DFT results

α-cristobalite SiO2(101) surface with 4.9 single silanol groups per nm², band of the bend of CH bonded to two C and Hf (mixed with the C-C stretch of CH bonded to two C and Hf; the highest in wavenumber of 5 such; 4 modes per cell) at the reacting site after the step O-Hf(C5H5)2Cl* + H2O → O-Hf(C5H5)2(OH)* + HCl (earlier: HfCp2Cl2 binds at O-H and loses Cl as HCl), cell area 1.6 nm²
functional: rev-vdW-DF2
remark: such values missed their lab check in r2SCAN+rVV10; the product may have lower forms
harmonic vibrational frequency (intensity-weighted average): 1433 cm^-1